[SCAN+rVV10] Os2BC3 [Fmm2]: electronic density of states near the Fermi level (within about 0.4 eV) = 0.350 states/eV per atom
[rVV10] TaS2 (tantalum disulphide) [Fmm2], Cmm2 symmetry before relaxation: electronic density of states near the Fermi level (within about 0.4 eV) = 0.655 states/eV per atom, energy per atom referenced to the Fmm2 structure = 0.52 meV atom⁻¹
[MS-PBEl] Pd6RhW [P4/mmm]: electronic density of states near the Fermi level (within about 0.4 eV) = 1.037 states/eV per atom
[HSE06 hybrid DFT] VPt2S6 [R-3], spins ferromagnetic: electronic density of states near the Fermi level (within about 0.4 eV) = 0.393 states/eV per atom, spin polarization around the Fermi energy = 40.01 %